Simulation summary

| Crystal | Space group | System | Method | Result |
|---|---|---|---|---|
| trigonal Ga2CuMn3 | P-3m1 | - | r²SCAN | ρ_calc 7.29 g/cm^3; energy above the convex hull of competing phases 56 meV atom⁻¹; cohesive energy (E_coh) 3.35 eV per atom; DOS at E_F 0.29 per eV per atom |
| monoclinic MoO2Br2 | Cc | no spin | r2SCAN+D4 | ρ_calc 4.21 g/cm^3 |
| orthorhombic Zn3Ag2SiAs4 | Pbca | - | r2SCAN+rVV10 | ρ_calc 6.18 g/cm^3; cohesive energy (E_coh) 2.85 eV per atom |
| cubic InMn2Li | Fm-3m | - | r²SCAN | ρ_calc 5.67 g/cm^3; energy above the convex hull of competing phases 98 meV atom⁻¹; cohesive energy (E_coh) 2.70 eV per atom; DOS at E_F 0.18 per eV per atom |
| rhombohedral ZrRh2S5 | R-3c | - | r2SCAN+rVV10 | ρ_calc 5.14 g/cm^3; energy above the convex hull of competing phases 113 meV atom⁻¹; cohesive energy (E_coh) 5.09 eV per atom |
| rhombohedral ReNaSiO6 | R-3 | - | r²SCAN | ρ_calc 3.86 g/cm^3; energy above the convex hull of competing phases 118 meV atom⁻¹; cohesive energy (E_coh) 5.58 eV per atom |
| orthorhombic MoTi2N4 | Amm2 | - | r²SCAN | ρ_calc 5.81 g/cm^3; cohesive energy (E_coh) 6.20 eV per atom; DOS at E_F 0.17 per eV per atom |
| trigonal MnWO7Se | P-3 | - | r2SCAN+U+rVV10 | ρ_calc 5.94 g/cm^3; energy above the convex hull of competing phases 69 meV atom⁻¹ |
| orthorhombic MoHf3Mn2N3 | Cmme | - | GGA-PBEsol | ρ_calc 12.17 g/cm^3; energy above the convex hull of competing phases 105 meV atom⁻¹; DOS at E_F 0.45 per eV per atom |
| tetragonal IrCu4O4 | I4/m | - | r²SCAN | ρ_calc 7.10 g/cm^3; energy above the convex hull of competing phases 270 meV atom⁻¹; cohesive energy (E_coh) 4.20 eV per atom; DOS at E_F 0.33 per eV per atom |
| monoclinic TiIn8CaNa10S20 | P2/m | - | HSE | ρ_calc 3.70 g/cm^3 |
| Mg6Ti8N9 | P-3m1 | - | r²SCAN | ρ_calc 3.92 g/cm^3; cohesive energy (E_coh) 5.38 eV per atom; DOS at E_F 0.365 per eV per atom |
| Mg5Mo2O8 | P-3 | - | r2SCAN+U | ρ_calc 4.78 g/cm^3; energy above the convex hull of competing phases 17 meV atom⁻¹ |
| tetragonal TcVO4 | I41md | - | r²SCAN | ρ_calc 5.65 g/cm^3; energy above the convex hull of competing phases -4 meV atom⁻¹; cohesive energy (E_coh) 5.85 eV per atom |
| triclinic MnAg4O3S | P1 | - | r2SCAN+rVV10 | ρ_calc 6.94 g/cm^3; energy above the convex hull of competing phases 96 meV atom⁻¹; cohesive energy (E_coh) 3.95 eV per atom; DOS at E_F 0.13 per eV per atom |
| tetragonal IrMn2 | I4/mmm | - | r²SCAN | ρ_calc 11.84 g/cm^3; cohesive energy (E_coh) 4.92 eV per atom; DOS at E_F 0.33 per eV per atom |